Computed values

B3LYP-D4/C-PCM with no outer waters predicts that [Ta(HPO₄)(H₂PO₄)(OH)₃]⁻ dissolved in water (distorted octahedral, singlet, ligand bound by 3 phosphoryl O, protonated at phosphoryl O ×3; ligand, in any protonation state: phosphate) has a shortest bond length from Ta to the ligand's phosphoryl O of 2.096 Å, a longest bond length from Ta to the ligand's phosphoryl O of 2.144 Å, a shortest bond length from Ta to hydroxide of 1.870 Å and a longest bond length from Ta to hydroxide of 1.929 Å.